compound, symmetry, system, measured, method, result
Ga4P3As, "Pmm2, No. 25", -, -, RPBE, computed direct band gap 1.553 eV
CoAgAl, "P3m1, No. 156", biaxially strained by +1.6% in the (0001) plane, -, DFT-PBE, lattice strain perpendicular to the (0001) planes -1.226 %
SbInSeTe2, -, "sheet, on the lattice of SbBiSeTe2", -, DFT-PBE, computed band-gap energy 0.58 eV
graphite (C), "P6_3/mmc, No. 194", -, bulk modulus 34 GPa (graphite), GFN1-xTB (tight binding), bulk elastic modulus 181 GPa